Calculations on Mg2ZnCd3Se3Te3 (Cm) with DFT (PBEsol) yield a wavenumber of the lowest-lying optical phonon at the Brillouin zone centre (negative if imaginary) of 37.02 1/cm. Calculations on In5As4Sb (Imm2) with GFN1-xTB (tight binding) yield an atomic volume of 29.3 Å³ per atom. Calculations on In4Bi3SbS12 (Pm) with DFT (PBEsol) yield an atomic volume of 23.5 Å³ per atom. With r2SCAN meta-GGA, we obtain for YTiCu2 (P4/mmm) a magnetization M of 0.19 Bohr magnetons per atom.